Computed values

PBEsol+D3 predicts that CdIn2SnN4 (I-42m) (remark: without LO-TO splitting) has a highest-frequency Γ mode without LO–TO splitting of 609 1/cm. PET-MAD-S 1.6+D3(BJ) (machine-learned potential) gives LiBa2CuBi2 (P-6m2) a B_0 of 33 GPa. DFT (PBEsol) gives Hf3Ti3Mo2Ga4 (C2/m) a B_0 of 146 GPa. HSE06 hybrid DFT gives monoclinic Ag2GeS3 (Cc) ((010)-plane biaxial strain: +0.5%) a lattice parameter along the a axis of 6.840 Å, a b-axis length of 12.36 Å, a c of 6.686 Å, a mass density of 4.686 g/cm³, a mean nearest-neighbour (NN) spacing of 2.314 Å and a smallest first-neighbour distance of germanium of 2.173 Å. Experimentally, unstrained Ag2GeS3 (orthorhombic, Cmc21) has a density of 4.82 g/cm³ (experimental). HSE06 hybrid DFT predicts that orthorhombic MoRh (Cmmm) has a computed energy gap of 0.00 eV. Experimentally, MoRh (phase not stated) has a band gap of 0 eV (a metal, no gap). PBEsol+D3 predicts that Cl3F (Cmc21) (at 8 GPa) (remark: without LO-TO splitting) has a highest-frequency Γ mode without LO–TO splitting of 452 1/cm. SevenNet-l3i5 (machine-learned potential) gives trigonal Cu2GaAl2 (P-3m1) a VRH shear modulus G of 20.88 GPa, a Hill-averaged Young's modulus of 58.55 GPa, an elastic stiffness c11 of 131.9 GPa, an elastic stiffness c12 of 95.21 GPa, an elastic stiffness c13 of 70.55 GPa and an elastic stiffness c33 of 161.7 GPa. DFT (PBEsol) gives rhombohedral ordered TaGe0.75Sn0.25 (R3m) (remark: doubtful: the cell is unstable against strain in DFT) an elastic stiffness c11 of 167.5 GPa, an elastic stiffness c12 of 171.5 GPa, an elastic stiffness c13 of 61.60 GPa, an elastic stiffness c33 of 127.2 GPa and an elastic stiffness c44 of 9.16 GPa.